Formula  Space group  System  Functional  Result
β-gallium(III) oxide  C2/m  F_O-In_Ga, charge +1, on the Ga site with 6 O at 1.94 to 2.07 Å and the O site with 3 Ga at 1.84 to 1.94 Å  r2SCAN meta-GGA  net atomic charge from Bader analysis for one O atom 4.4 Å from the center of the defect -1.31 e
monoclinic hafnia  -  Y_Hf-Li_i, charge 0  r2SCAN meta-GGA  net atomic charge from Bader analysis for one O atom 2.9 Å from the center of the defect -1.30 e; net atomic charge from Bader analysis for one O atom 3.0 Å from the center of the defect -1.34 e; net atomic charge from Bader analysis for one O atom 3.3 Å from the center of the defect -1.31 e; net atomic charge from Bader analysis for one O atom 3.4 Å from the center of the defect -1.33 e; net atomic charge from Bader analysis for one O atom 3.5 Å from the center of the defect -1.36 e; mean Bader charge on 2 O atoms at 3.7 Å from the defect centre -1.35 e